Calculated properties

gas-phase DEA channel GeH2(CH=CH2) + e⁻ → GeH2⁻ + C2H3
functional: r2SCAN-D4//ωB97X-D3(BJ)
remark: not checked against measurements
thermodynamic energy threshold E_thr at 0 K: 1.32 eV